First-principles data

At the r2SCAN meta-GGA level, an O atom (bonded to 1 Ga and 3 Zn; 3.48 Å from the defect) at an O vacancy holding one H (charge +1; as H on metal; the missing O was bonded to 3 In and 1 Zn; nearest metals Zn at 2.1 Å, In at 2.1 Å, In at 2.6 Å, In at 2.8 Å and Ga at 3.0 Å) in am-InGaZnO4 (remark: not checked against measurements; a learned potential made the glass; the structure isn't a minimum in HSE06; without the cell's charged background, about 0.2 eV higher per unit of positive charge; with the core hole its sign may differ) shows an initial-state chemical shift of the O 1s binding energy from its mean in the defect-free film of 0.29 eV and an initial-state O 1s core-level binding energy shift relative to the same atom in the defect-free structure of 0.03 eV.